Computed values

crystal & space group & theory & result \\
\hline
rhombohedral RbIF6 & R-3 & r2SCAN & electric field gradient V_zz at Rb 3.01 ×10²¹ V/m²; (V_xx − V_yy)/V_zz at the Rb site 0.00; magnitude of the Rb quadrupole coupling constant 9.72 MHz; highest-frequency Rb NQR line 4.86 MHz; electric field gradient V_zz at I -0.185 ×10²¹ V/m²; (V_xx − V_yy)/V_zz at the I site 0.00 \\
orthorhombic Nb2Ru3Pd3 & Pmmm & r2SCAN & electric field gradient V_zz at Nb 0.72 ×10²¹ V/m²; (V_xx − V_yy)/V_zz at the Nb site 0.92; magnitude of the Nb quadrupole coupling constant 5.56 MHz; highest-frequency Nb NQR line 0.859 MHz \\
cubic LaEuCoH6 & F-43m & r2SCAN & electric field gradient V_zz at La 0.00 ×10²¹ V/m²; electric field gradient V_zz at Eu 0.00 ×10²¹ V/m²; electric field gradient V_zz at Co 0.00 ×10²¹ V/m²; electric field gradient V_zz at H 0.36 ×10²¹ V/m²; (V_xx − V_yy)/V_zz at the H site 0.25; magnitude of the H quadrupole coupling constant 0.025 MHz \\
Y2Rh5InAl2 & P4/mbm & r2SCAN & electric field gradient V_zz at Al -1.27 ×10²¹ V/m²; (V_xx − V_yy)/V_zz at the Al site 0.35; magnitude of the Al quadrupole coupling constant 4.51 MHz; highest-frequency Al NQR line 1.32 MHz \\